Li2TaNbO6 (space group R3), Na substituting for Li (site 1 of 2), 1 in 8; PW91 (remark: doubtful: it includes the strain energy of another functional's geometry); substitution energy 0.7 eV
GeSiS4 (space group I-4), Bi(Si), site fraction 1/5; PBE; substitution energy 2.5 eV
Na2O (space group Fm-3m), Mg(Na), site fraction 1/32; PBE; substitution energy -0.6 eV
TaNb3Se8 (space group P2/m), vanadium atom occupying a Nb lattice site (site 1 of 2), site fraction 1/6; PET-OMat-S (machine-learned potential); substitution energy 0.2 eV
rutile GeO2 (space group P42/mnm), B substituting for Ge, 1 in 8; MACE-MPA-0+D3(BJ) (machine-learned potential); substitution energy 1.5 eV
Ca2AuN (space group P21/m), O(N), site fraction 1/8; PBEsol (remark: doubtful); substitution energy -4.3 eV
GeSi3 (space group Cm), Ga(Si) (site 6 of 9), site fraction 1/18; PBEsol; substitution energy 0.5 eV
GaVC2 (space group P1), Hg substituting for Ga (site 5 of 5), 1 in 10; r2SCAN (remark: doubtful: it includes the strain energy of another functional's geometry); substitution energy 3.2 eV
TaNbC (space group P3m1), P substituting for C, 1 in 9; PBE (remark: doubtful: it includes the strain energy of another functional's geometry); substitution energy 1.5 eV
gamma-HMnO2 (space group P21/c), F substituting for O (3-fold site), 1 in 16; PBEsol; substitution energy 0.1 eV
sellaite (MgF2), H(F), site fraction 1/16; SevenNet-l3i5 (machine-learned potential); substitution energy 5.5 eV
BAs, Ge(As) in a sheet, site fraction 1/16; PBE+D3 (remark: doubtful: it includes the strain energy of another functional's geometry); substitution energy 0.9 eV